First-principles data

Au₅Ag (space group Cmmm), uniaxially strained by -1% along [010] | r²SCAN | lattice constant a: 4.112 Å | lattice constant b: 12.41 Å | lattice constant c: 4.104 Å | density: 17.32 g/cm³ | mean distance to the nearest neighbour: 2.905 Å | shortest distance from Ag to its first shell of neighbours: 2.905 Å
Ta₂Ru (space group P4/mmm) | PBEsol | density of states within about 0.2 eV of the Fermi level: 0.830 states/eV per atom
Cd2Hg3Se5 (space group R3m) | r²SCAN (remark: doubtful: two programs disagree under PBEsol) | lattice thermal conductivity along the c axis at 300 K: 0.610 W/(m K)
Co₄HfNbSi₄ (space group Cmmm), uniaxially strained by +0.8% along [100] | optB86b-vdW | density of states within about 0.2 eV of the Fermi level: 0.499 states/eV per atom